DFT results

Formula  Symmetry  System  Functional  Result
In₂Co₂Pd₃  C2/m  +3% (100) biaxial strain, out-of-plane dimension fixed  MVS  spin polarisation in the vicinity of the Fermi level -59.03 %; largest on-site spin moment 2.039 μ_B
PbZnCu₂S₄  Ama2  -  PBEsol  electronic DOS in a window of about ±0.4 eV centered on the Fermi energy 0.379 states/eV per atom